First-principles data

Within rev-vdW-DF2, Mo(PhEt)2 adsorbed on Mo(321) precovered with 7.8 O per nm² (1.67 nm² cell, PhEt: ethylbenzene) (remark: a pose with a barely broken bond is lower; an adsorbate's ring lies on the surface, and has nearly left its metal; an adsorbed state may be short-lived) is found to have a shortest bond from adsorbate Mo to surface Mo of 2.71 Å, a shortest bond from adsorbate C to surface Mo of 2.14 Å, a longest C-C bond length within the adsorbate of 1.54 Å, a longest Mo-C bond length within the adsorbate of 2.58 Å and a Mo-H bond length within the adsorbate of 2.15 Å.